Computed values

[GGA-PBE] NiIrSi2 (Pmc2_1) (remark: without LO-TO splitting): ω_max(Γ) = 420 cm⁻¹
[GGA-PBEsol] TaAsP (C2/m) (remark: without LO-TO splitting): ω_max(Γ) = 419 cm⁻¹
[GGA-PBE] CoFe2Mn (P4mm) (remark: without LO-TO splitting): ω_max(Γ) = 291 cm⁻¹
[PET-OMat-S (machine-learned potential)] NiRuGe2 (P2_1) (remark: without LO-TO splitting): ω_max(Γ) = 278 cm⁻¹
[GGA-PBE] NbSiC2 (P3m1) (remark: without LO-TO splitting): ω_max(Γ) = 761 cm⁻¹
[PET-OMat-S (machine-learned potential)] MnPBr (Pca2_1) (remark: not the ground state; without LO-TO splitting): ω_max(Γ) = 338 cm⁻¹
[PBE+D3(BJ)] PbSiN2 (P3m1) (remark: without LO-TO splitting): ω_max(Γ) = 927 cm⁻¹
[PET-OMat-S (machine-learned potential)] NaSbSSe (R3m) (remark: without LO-TO splitting): ω_max(Γ) = 222 cm⁻¹
[PET-OMat-S (machine-learned potential)] NiPd2IrGe2 (P-4m2) (remark: without LO-TO splitting): ω_max(Γ) = 270 cm⁻¹
[r²SCAN] ZrSrO2 (R3m) (remark: without LO-TO splitting): ω_max(Γ) = 534 cm⁻¹
[GGA-PBE] Hf3TiC2N2 (P4mm) (remark: without LO-TO splitting): ω_max(Γ) = 613 cm⁻¹
[MEAM (force field)] Fe2CoNi (Pmmm) (remark: doubtful: it relaxed to a cell whose proportions differ from the given one's by over 8%; without LO-TO splitting): ω_max(Γ) = 294 cm⁻¹
[GGA-PBEsol] LiInO2 (R-3m) (remark: without LO-TO splitting): ω_max(Γ) = 485 cm⁻¹
[PET-OMat-S+D3(BJ) (machine-learned potential)] MnBiSbTe4 (R3m) (remark: without LO-TO splitting): ω_max(Γ) = 166 cm⁻¹
[MACE-MPA-0 (machine-learned potential)] AlTi2As (Imm2) (remark: without LO-TO splitting): ω_max(Γ) = 255 cm⁻¹
[GGA-PBEsol] PdPtFe2 (Pmmm) (remark: without LO-TO splitting): ω_max(Γ) = 245 cm⁻¹